Computed values

1. the reaction CNH* → NH* + C* on Al/Ir-terminated IrAl(110): RPBE//rev-vdW-DF2 (remark: not checked against measurements) reaction energy relative to isolated adsorbed species, without coadsorbate interactions 1.37 eV
2. clean Ru(0001) surface, reaction Zr(NMe2)4 → C8H23N4Zr* + H* (by C-H scission; Zr(NMe2)4 = tetrakis(dimethylamido)zirconium), 1.01 nm² of surface per supercell: optB88-vdW//r²SCAN+rVV10 (remark: not checked against measurements) final-state energy with products adsorbed, relative to reactants at infinite separation -3.66 eV